{"compound": "a free-standing (100) film of 8 cation layers cut from rock salt (Fm-3m) MgO", "system": "2×2 cell, with 1 H2O taken up on each face per 35 Å² cell", "method": "r2SCAN+rVV10", "remark": "not checked against measurements", "energy relative to the bulk rock salt (Fm-3m) phase and free H2O at 0 K [meV per cation]": 133.8}